Calculated properties

Crystal  Space group  Method  net spin moment [Bohr magnetons per atom]
Pt5MnTi4  Pmmm  DFT (r2SCAN)  0.13
Rb2CoBr4  Pnma  r2SCAN+U+rVV10  0.00